Computed values

Compound; Space group; Case; Functional; Remark; Formation energy from the elements [eV atom⁻¹]
Hf₆Al₂C; Fm3̄m, no. 225; -; DFT (r2SCAN); doubtful: it includes the strain energy of another functional's geometry; -0.39
K₂CaHfSe₄; P2/m, no. 10; -; hybrid DFT (HSE06); -; -1.67
TlSbF₆; R3̄, no. 148; -; hybrid DFT (HSE06); -; -2.36
MgHf₅; P6̄2m, no. 189; -; OFR2; -; 0.07
ScNi₂Sb; Fm3̄m, no. 225; -; DFT (PBEsol); -; -0.58
In2Ga4AlP7; R3m; -; DFT (r2SCAN); -; -0.48
HfZrWSe6; P312; -; OFR2; doubtful: it includes the strain energy of another functional's geometry; -1.01
PbCd₃S₂Se₂; R3m, no. 160; -; LAK; doubtful: it includes the strain energy of another functional's geometry; -0.77
YPd₂Sb; Fm3̄m, no. 225; -; DFT (PBEsol); -; -0.87
Ba2HfZrF12; C222; -; hybrid DFT (HSE06); -; -4.06
LaNiCu2; R3m; -; hybrid DFT (HSE06); doubtful: it includes the strain energy of another functional's geometry; -0.18
In₅BAs₆; Pm, no. 6; -; WC; doubtful: it includes the strain energy of another functional's geometry; -0.02
Li₂RuO₃; C2/m, no. 12; C2 chemical order, 50% hetero-pairs; RPA@r²SCAN; -; -1.63
LiB₃S₅; P1, no. 1; -; rSCAN; doubtful: it includes the strain energy of another functional's geometry; -0.67
WSnS₄; Cm, no. 8; -; rev-vdW-DF2; -; -0.44
W₂FePt₉; P4/mmm, no. 123; -; DFT (PBEsol); -; -0.16